Simulation summary

With HSE06, we obtain for K3SiTe3 (C2/m) an ion-clamped dielectric constant of 4.46, a n of 2.11, a birefringence of 0.087, a normal-incidence reflectance below the band gap of 0.128 and an electronic polarizability α_e of 32.7 Å³ per formula unit.
Calculations on Cu6TaNbS8 (P-4m2) with r2SCAN yield an ion-clamped dielectric constant of 5.97, a vibrational part of the static dielectric constant of 0.30, a n of 2.44, a birefringence of 0.001, a normal-incidence reflectance below the band gap of 0.176 and an electronic polarizability α_e of 49.2 Å³ per formula unit.
With HSE06, we obtain for CuCa2F6 (#64) an ion-clamped dielectric constant of 2.21, a n of 1.49, a birefringence of 0.018, a normal-incidence reflectance below the band gap of 0.038 and an electronic polarizability α_e of 7.94 Å³ per formula unit.
Calculations on βII-MnLi2SiO4 with r2SCAN+U and HSE06 yield an ion-clamped dielectric constant of 2.84, a vibrational part of the static dielectric constant of 3.56, a n of 1.68, a birefringence of 0.045, a normal-incidence reflectance below the band gap of 0.065 and an electronic polarizability α_e of 7.60 Å³ per formula unit.
With HSE06, we obtain for chalcopyrite CuAlS2 (I-42d) an ion-clamped dielectric constant of 5.48, a n of 2.34, a birefringence of 0.016, a normal-incidence reflectance below the band gap of 0.161 and an electronic polarizability α_e of 10.5 Å³ per formula unit. Experimentally, it has a refractive index of 2.4 (chalcopyrite).
Calculations on double perovskite RuLuBa2O6 with r2SCAN and HSE06 yield an ion-clamped dielectric constant of 5.12, a vibrational part of the static dielectric constant of 19.9, a n of 2.26, a birefringence of 0.000, a normal-incidence reflectance below the band gap of 0.150 and an electronic polarizability α_e of 19.6 Å³ per formula unit.
With r2SCAN and PBEsol+U, we obtain for MnY6Si2S14 (#143) an ion-clamped dielectric constant of 7.50, a vibrational part of the static dielectric constant of 9.87, a n of 2.74, a birefringence of 0.006, a normal-incidence reflectance below the band gap of 0.216 and an electronic polarizability α_e of 78.1 Å³ per formula unit.
Calculations on VO2 (#2) with HSE06 yield an ion-clamped dielectric constant of 5.68, a n of 2.38, a birefringence of 0.335, a normal-incidence reflectance below the band gap of 0.167 and an electronic polarizability α_e of 4.87 Å³ per formula unit. In the lab, VO2 (P21/c) shows an electronic permittivity of 9.7 and a refractive index of 2.51 (at 630 nm).
With HSE06, we obtain for Al3Fe (#136) an ion-clamped dielectric constant of 19.3, a n of 4.39, a birefringence of 0.088, a normal-incidence reflectance below the band gap of 0.396 and an electronic polarizability α_e of 12.5 Å³ per formula unit.
With r2SCAN and r2SCAN+rVV10, we obtain for AlAgP2S6 (#5) an ion-clamped dielectric constant of 6.07, a vibrational part of the static dielectric constant of 3.83, a n of 2.46, a birefringence of 0.583, a normal-incidence reflectance below the band gap of 0.179 and an electronic polarizability α_e of 30.5 Å³ per formula unit.
With r2SCAN and HSE06, we obtain for Gd3NbO7 (Pnma) an ion-clamped dielectric constant of 4.29, a vibrational part of the static dielectric constant of 22.0, a n of 2.07, a birefringence of 0.039, a normal-incidence reflectance below the band gap of 0.122 and an electronic polarizability α_e of 18.8 Å³ per formula unit.
Calculations on AuAgY2Se4 (#187) with r2SCAN and r2SCAN+rVV10 (remark: has imaginary modes) yield an ion-clamped dielectric constant of 5.88, a vibrational part of the static dielectric constant of 3.75, a n of 2.43, a birefringence of 0.331, a normal-incidence reflectance below the band gap of 0.173 and an electronic polarizability α_e of 35.3 Å³ per formula unit.
Calculations on AlScF6 (#225) with HSE06 yield an ion-clamped dielectric constant of 1.93, a n of 1.39, a birefringence of 0.000, a normal-incidence reflectance below the band gap of 0.027 and an electronic polarizability α_e of 6.28 Å³ per formula unit.
With HSE06, we obtain for hexagonal K3Bi (P63/mmc) an ion-clamped dielectric constant of 7.30, a n of 2.70, a birefringence of 0.148, a normal-incidence reflectance below the band gap of 0.211 and an electronic polarizability α_e of 28.5 Å³ per formula unit.
Calculations on HfGeO4 (I41/a) with HSE06 yield an ion-clamped dielectric constant of 4.12, a n of 2.03, a birefringence of 0.053, a normal-incidence reflectance below the band gap of 0.116 and an electronic polarizability α_e of 7.55 Å³ per formula unit.
Calculations on WRb2O4 (#12) with r2SCAN yield an ion-clamped dielectric constant of 2.54, a vibrational part of the static dielectric constant of 3.66, a n of 1.59, a birefringence of 0.012, a normal-incidence reflectance below the band gap of 0.052 and an electronic polarizability α_e of 11.6 Å³ per formula unit.